crystal & system & method & remark & result \\
\hline
a-HfAl$_{2}$O$_{5}$ & reaction Al-O + NH3 → Al-NH2 + H-O of one molecule with one Al-O bond, at one 1.79 Å bond picked as typical, with the attacked Al bonded to 4 O, and the leaving O to 1 Al and 2 Hf at angles of 120° and 128° to the bond, with the molecule beside it, before it reacts & r2SCAN+rVV10 & a learned potential made the glass; other bonds change too & interatomic distance from the attacked Al center to the leaving-group O 1.79 angstrom; d(Al–N) between the attacked atom and the N from the molecule 3.02 angstrom; distance between the N of the molecule and the transferred H 1.02 angstrom; distance of the transferred hydrogen atom from the leaving oxygen atom 3.67 angstrom \\
amorphous Al2O3 & reaction Al-O + H2 → Al-H + H-O of one molecule with one Al-O bond, at one 1.79 Å bond picked as typical, with the attacked Al bonded to 5 O, and the leaving O to 3 Al at angles of 121° and 129° to the bond, with the molecule beside it, before it reacts & r2SCAN+rVV10 & a learned potential made the glass & interatomic distance from the attacked Al center to the leaving-group O 1.81 angstrom; Al–H attack distance (target atom to the attacking atom of the molecule) 2.73 angstrom; internuclear distance r between the attacking and transferred H atoms of the molecule 0.75 angstrom; distance of the transferred hydrogen atom from the leaving oxygen atom 2.07 angstrom \\
a-Zr$_{2}$Al$_{2}$O$_{7}$ & reaction Al-O + NH3 → Al-NH2 + H-O of one molecule with one Al-O bond, at one 1.85 Å bond picked for a low transition state, with the attacked Al bonded to 5 O, and the leaving O to 1 Al and 3 Zr at angles of 91°, 101° and 110° to the bond, in the product & r2SCAN+rVV10 & a learned potential made the glass; other bonds change too; the attacked bond doesn't fully break & interatomic distance from the attacked Al center to the leaving-group O 1.94 angstrom; d(Al–N) between the attacked atom and the N from the molecule 2.29 angstrom; distance between the N of the molecule and the transferred H 2.29 angstrom; distance of the transferred hydrogen atom from the leaving oxygen atom 0.98 angstrom \\
amorphous Al2SiO5 & reaction Al-O + HF → Al-F + H-O of one molecule with one Al-O bond, at one 1.72 Å bond picked for a low transition state, with the attacked Al bonded to 4 O, and the leaving O to 1 Si and 1 Al at an angle of 156° to the bond, in the product & r2SCAN+rVV10 & a learned potential made the glass; other bonds change too; the molecule splits at another bond first; the attacked bond doesn't fully break & interatomic distance from the attacked Al center to the leaving-group O 1.90 angstrom; d(Al–F) between the attacked atom and the F from the molecule 1.84 angstrom; distance between the F of the molecule and the transferred H 2.53 angstrom; distance of the transferred hydrogen atom from the leaving oxygen atom 1.05 angstrom \\